Calculated properties

## an extra C atom in amorphous TiSi, in one cell, at the most stable site, with nearby atoms Si 1.88, Ti 2.10, Ti 2.12, Ti 2.12, Ti 2.15, Ti 2.17 Å away, without zero-point energy
RPBE on rescaled r2SCAN geometries results
remark: not checked against measurements; a learned potential made the glass
solution energy at the most stable site (per atom, from diamond): -0.82 eV

## amorphous multicomponent oxide with In, Ga and Zn cations in a mole ratio of 3:1:2, O atom (bonded to 3 In and 1 Zn; 3.45 Å from the defect) at interstitial H (charge +1; as a hydroxyl; nearest metals Zn at 2.4 Å, In at 2.5 Å, Ga at 2.6 Å, Ga at 2.9 Å and In at 2.9 Å)
DFT-r2SCAN results
remark: such values missed their lab check; a learned potential made the glass; includes a lasting rearrangement of the glass
¹⁷O C_Q: -2.54 MHz
electric-field-gradient (EFG) asymmetry η: 0.61

## CHC on the Al-terminated (110) surface of Al3Ti
optB88-vdW//rev-vdW-DF2 results
remark: the same calculation in rev-vdW-DF2 missed its lab check
ΔE_form (ref. CH4(g) and H2(g)): 2.88 eV

## RuAl (CsCl prototype), Σ5 (210)[001] symmetric tilt GB, Al on Ru site, on an Ru site 1.6 Å from the boundary plane, one antisite atom per 1.19 nm²
DFT-r2SCAN results
remark: not checked against measurements
solute binding energy relative to a substitutional site in bulk RuAl, negative if bound: 0.21 eV

## gaseous Ga(CF3), name: (trifluoromethyl)gallium
ωB97M-V//ωB97X-D3(BJ) results
Ga 4s character of the orbital vacated on vertical ionization: 25 %
Ga 4p character of the orbital vacated on vertical ionization: 24 %
F 2p character of the orbital vacated on vertical ionization: 18 %
C 2p character of the orbital vacated on vertical ionization: 16 %
C 2s character of the orbital vacated on vertical ionization: 10 %
proportion of the orbital vacated on vertical ionisation lying outside the occupied shells of the free atoms: 6 %

## β-Ga2O3, native O interstitial (O_{i}), charge -1, spin 1/2, about Ci symmetry, nucleus: Ga with 4 O at 1.83 to 1.91 Å, 4.58 Å from the atom with the most spin, mean of 2 alike
DD-PBE0 on HSE06 geometries results
remark: this charge is never the stable one
⁶⁹Ga nuclear quadrupole coupling eQV_zz/h: 26.6 MHz
N↑ − N↓ in the atom's Voronoi cell: 0.001 electrons

## α-cristobalite SiO2(101) surface with 4.9 single silanols/nm², etch step (*O)3SiCl + HF(g) → (*O)2SiClF + *OH (HF breaking the Si-O back bond), in-plane cell area of 1.63 nm²
RPBE//r2SCAN+rVV10 results
remark: not checked against measurements
adsorption energy of the pre-reaction complex (negative if exothermic): -0.34 eV
reaction energy from separated reactants to product: 1.27 eV
reaction energy from separated reactants to product at the most favorable site found: -0.08 eV

## clean Co(0001) surface, reaction MoCl5 → MoCl4* + Cl* at a full inhibitor layer of (dimethylamino)trimethylsilane (bound by SiMe3(NMe2) → SiC5H14N* + ½ H2; 2.0 per nm²), less one molecule per cell,, cell footprint 1.47 nm², gas pressure set to 10 Pa
transition-state theory on rev-vdW-DF2//r2SCAN+rVV10 results
remark: not checked against measurements; the product can fall back, so it assumes a further step that takes 1 s; with estimated vibrations
log10(r_net / s⁻¹) per site at 250 °C, competing reactions neglected: -1.6
log10(r_net / s⁻¹) per site at 400 °C, competing reactions neglected: -1.2
log10(r_net / s⁻¹) per site at 550 °C, competing reactions neglected: -1.0